Calculated properties

A (100) thin film of Sc-Au-Zn compound Sc2Au2Zn3 (thickness ≈ 9 Å, indices referred to the ordered cell) was studied in optPBE-vdW, where its work function equals 3.86 eV.
A Bi(Te) center in sodium gallium telluride (NaGaTe2) (space group I-42d) (1 in every 16 substituted) was studied in DD-RSH-CAM, where its calculated gap between filled and empty levels equals 1.298 eV, its net spin moment of the cell equals 1 μB and its largest spin moment on one atom equals 0.401 μB.
Within hybrid DFT (HSE06), V2CSn MAX phase (remark: doubtful: it includes the strain energy of another functional's geometry) is found to have a formation energy of -0.42 eV per atom.
Within hybrid DFT (HSE06), the (010) surface plane of Ca-Ir-In-Sn compound Ca2Ir2InSn3 (space group Cm) (6.5 Å thick film) is found to have a calculated band gap of 0.00 eV.
Within DFT (LDA), a C(i)[0] center in titanium zinc nitride (Ti4ZnN2) (space group Cmcm) (vs. pure elements, 42 atoms/cell) (remark: doubtful: it includes the strain energy of another functional's geometry) is found to have a formation energy of 0.92 eV.
the W-Re-Sn compound WReSn (space group I4/mmm) was studied in DFT-PBEsol, where its volume equals 18.0 Å³ per atom.
Within hybrid DFT (HSE06), a Va(Zn)[0] center (site 1 of 3) in ordered Cd0.25Zn0.75Te (space group P1) (vs. pure elements, 32 atoms/cell) (remark: doubtful: it includes the strain energy of another functional's geometry) is found to have a formation energy of 3.34 eV.
A neutral O interstitial in Pb7SnS6Se2 (space group P-1) (32-atom cell, from the pure elements) was studied in DFT-PBEsol, where its formation energy equals -0.31 eV.
Within OFR2, the Sc-Ag-Hg-Al compound Sc4Ag2HgAl (space group C2/m) is found to have a calculated band gap of 0.00 eV.
Within PET-OMat-S (machine-learned potential), GaGe2Sb (space group I-42d) is found to have a shear modulus (Hill average) of 27.87 GPa, a Young's modulus (Hill average) of 69.38 GPa, an elastic constant C11 of 70.59 GPa, an elastic constant C12 of 32.25 GPa, an elastic constant C13 of 32.47 GPa and an elastic constant C33 of 71.87 GPa.
A Cl(O) center in Sn2OF5 (space group C2/m) (1 in every 4 substituted) was studied in hybrid DFT (HSE06), where its substitution energy equals 3.92 eV.
A Cu(i)[0] center in ordered MoS1.5Se0.5 (space group Pmc21) (24 atoms/cell) was studied in r²SCAN+D3(BJ), where its largest shift of a host atom equals 0.104 Å.